CaZrRh2 (space group P4/mmm) by r²SCAN => imaginary dielectric function ε_2 (interband only) at 0.5 eV 79, imaginary dielectric function ε_2 (interband only) at 0.75 eV 54, imaginary dielectric function ε_2 (interband only) at 1 eV 35, imaginary dielectric function ε_2 (interband only) at 1.25 eV 21, imaginary dielectric function ε_2 (interband only) at 1.5 eV 17, imaginary dielectric function ε_2 (interband only) at 2 eV 12